Computed values

TaCr3Si4 in R3 | GGA-PBE (remark: doubtful: it includes the strain energy of another functional's geometry) | ΔEf: -0.25 eV per atom